{"compound": "hydroxylated α-Al2O3(0001), with 15.3 bridging OH per nm²", "system": "Al atom (in C2H5Al; bonded to 2 C, and to 2 O of the surface) of the adsorbed product of the step O-AlMe2* + O → O-AlMe(CH2)* + OH (earlier: AlMe3 monomer binds at O-H and loses Me as CH4), coverage 0.73 per nm²", "method": "r2SCAN ΔSCF on r2SCAN+rVV10 geometries", "remark": "not checked against measurements; the product may have lower forms", "core-level Al 2p3/2 binding-energy shift (relative to Al bonded to 3 C in gaseous AlMe3) [eV]": -2.08, "initial-state part of the Al 2p3/2 shift (relative to Al bonded to 3 C in gaseous AlMe3) [eV]": -1.05, "final-state (screening) part of the Al 2p3/2 shift (relative to Al bonded to 3 C in gaseous AlMe3) [eV]": -1.03}